Measurements on Fe (fcc, Fm-3m) find a saturation moment per atom of 2.5 μB (film, metastable fcc, epitaxial, high-spin, lattice constant 3.65 A). Calculations on fcc Fe (space group Fm-3m) with r2SCAN (remark: not the ground state) yield a magnetic moment per atom of 2.76 μ_B/atom.
With PBE+U, we obtain for Al2EuGe (space group Pnma, orthorhombic) a magnetic moment per atom of 1.76 μ_B/atom.
Calculations on CrInSrO4 (space group I4mm, tetragonal) with PBEsol (remark: not the ground state) yield a magnetic moment per atom of 0.41 μ_B/atom.
Calculations on NiPt2CoFe4 (space group Cm, monoclinic) with PBEsol yield a magnetic moment per atom of 1.70 μ_B/atom.
With r2SCAN, we obtain for Fe2MnIn3O9 (space group Cmcm, orthorhombic) a magnetic moment per atom of 0.00 μ_B/atom.
Calculations on Co3RuGeSi3 (space group R3, rhombohedral) (at 7.5 GPa) with PBE yield a magnetic moment per atom of 0.12 μ_B/atom.
With PBEsol, we obtain for Ca3Cu2FeO6 (space group P4/mmm) (+1.5% biaxial strain in the (001) plane) a magnetic moment per atom of 0.28 μ_B/atom.
Calculations on VTiO4 (space group P21/c, monoclinic) with revTPSS yield a magnetic moment per atom of 0.17 μ_B/atom.